First-principles data

Crystal & Case & Method & Remark & Energy of segregation from the center of the slab (negative if exothermic) [eV per N] \\
\hline
unsupported (100) nanosheet comprising 6 cationic layers of orthorhombic Pca21-HfO$_{2}$ & polar axis c, 1×2 cell, bare, doped with 2 N for O and 1 O vacancy per 51 Å² cell, dopants in the outermost cation layer & r²SCAN on r²SCAN+rVV10 geometries & the same calculation in r2SCAN+rVV10 missed its lab check; the doped film is only metastable; the doped film is only metastable with the dopants in the middle & -0.512 \\